DFT results

LiMgLa₂Ir₂Si₄ in C222, no. 21 / PBEsol / E_f: -0.74 eV/atom
Ti₇Co in Pm-3, no. 200 / HSE06 (remark: doubtful: it includes the strain energy of another functional's geometry) / E_f: 0.22 eV/atom
Mg₃La₄Ge in P4/mmm, no. 123 / HSE06 (remark: doubtful: it includes the strain energy of another functional's geometry) / E_f: -0.35 eV/atom
Pd₃Se₂ in R32, no. 155 / optB86b-vdW / E_f: -0.24 eV/atom